crystal, symmetry, functional, other spins edge below the valence band top [eV], other spins edge above the conduction band bottom [eV]
EuHfSi2O7, C2, r2SCAN meta-GGA, 4.78, 0.19
CsSrPuBr6, P-31c, r²SCAN+U, 1.21, 1.71
orthorhombic Ba2ZnPuS5, Cmc21, r²SCAN+rVV10, 0.20, 1.34
rhombohedral NiMn5(PO4)6, R3, r²SCAN+U, 0.36, 1.01